Calculated properties

Within r²SCAN, against HSE06's band edges, a H(i) center in beta-MgMoO4 is found to have an acceptor charge transition level referenced to the VBM of 4.73 eV and a formation energy of H_i⁺ at the VBM relative to H2 gas of -2.17 eV.
Li on Mg's site in CuMg8Zn6AlTe16 [I-42m] was studied in r²SCAN, against HSE06's band edges, where its acceptor charge transition level referenced to the VBM equals 0.53 eV, its deepest defect transition level, from the nearer of the VBM and CBM equals 0.53 eV, its acceptor-related emission peak energy equals 1.47 eV and its classical barrier for nonradiative carrier capture equals 3.21 eV.
Within r²SCAN+rVV10, against HSE06's band edges, a Se(Br) center in LiMgTeBr [Pca21] is found to have an acceptor charge transition level referenced to the VBM of 1.20 eV, a deepest defect transition level, from the nearer of the VBM and CBM of 1.20 eV, an acceptor-related emission peak energy of 1.75 eV and a classical barrier for nonradiative carrier capture of 0.96 eV.
Within r²SCAN, against HSE06's band edges, a Sc(Si) center in Al7Si28BC28N8 [P3m1] is found to have an acceptor charge transition level referenced to the VBM of 0.75 eV, a deepest defect transition level, from the nearer of the VBM and CBM of 0.75 eV, an acceptor-related emission peak energy of 1.59 eV and a classical barrier for nonradiative carrier capture of 1.49 eV.
Within a hydrogen-like model (on r²SCAN+rVV10's band mass), a H(i) center in Cd3Sn2TeI4Br4 [P-3m1] (remark: a hydrogen-like estimate) is found to have an acceptor charge transition level referenced to the VBM of 0.08 eV and a deepest defect transition level, from the nearer of the VBM and CBM of 0.08 eV.
A B(C) center in MgCN2 [R-3m] was studied in r²SCAN+rVV10, against HSE06's band edges, where its acceptor charge transition level referenced to the VBM equals 1.47 eV, its deepest defect transition level, from the nearer of the VBM and CBM equals 1.47 eV, its acceptor-related emission peak energy equals 2.76 eV and its classical barrier for nonradiative carrier capture equals 2.34 eV.
Zr on Ta's site in Ta2O5 [C2/m] was studied in r²SCAN, against HSE06's band edges, where its acceptor charge transition level referenced to the VBM equals 0.77 eV and its deepest defect transition level, from the nearer of the VBM and CBM equals 0.77 eV.
Within r²SCAN+rVV10, against HSE06's band edges, a Li(Zn) center in Zn2AsI [I-42d] is found to have an acceptor charge transition level referenced to the VBM of 0.70 eV, a deepest defect transition level, from the nearer of the VBM and CBM of 0.70 eV, an acceptor-related emission peak energy of 1.12 eV and a classical barrier for nonradiative carrier capture of 0.66 eV.